DFT results

monoclinic ZrO2 (space group P21/c), C on O's site next to Y on Zr's site, charge 0, at a 3-fold site of O, C1 symmetry, local vibrational mode: the only one, mainly a stretch of O-C
functional: PBEsol at r²SCAN's lattice
remark: its lab check passed, but had no case like this
harmonic vibrational frequency: 931 cm^-1